Interstitial F in HfC (space group Fm-3m) (most stable site, F takes a site of C and pushes that atom out, F next to 6 Hf and 1 C, host C displaced off the lattice sites) was studied in DFT (r2SCAN), where its vibrational energy ħω of F in the fixed host (lowest of three modes) equals 33 meV, its vibrational energy ħω of F in the fixed host (middle of three modes) equals 33 meV and its vibrational energy ħω of F in the fixed host (highest of three modes) equals 42 meV.